non-crystalline Al2O3 layer over a non-crystalline InGaZnO4 underlayer, In atom (bonded to 2 O at 2.15 to 2.18 Å and 1 Al at 2.68 Å; 1.3 Å from the defect's centre; 1.1 Å into the amorphous Al2O3 from the interface) at an O vacancy (charge 0; 2.0 Å into the amorphous Al2O3 from the interface) in a stack | PBEsol ΔSCF on HSE06 geometries (remark: atoms' shifts narrowly missed their lab check; one small model of the interface; includes a wider rearrangement of the stack; the band offset between the layers probably has the wrong sign) | core-hole screening part of the indium 3d XPS peak shift from the mean position inside the defect-free amorphous InGaZnO4 layer: -0.05 eV